Computed values

Compound & Symmetry & Method & Vacuum work function [eV] \\
\hline
Ti₂TaTl(100) surface & Cmcm, no. 63 & r²SCAN & 3.3 \\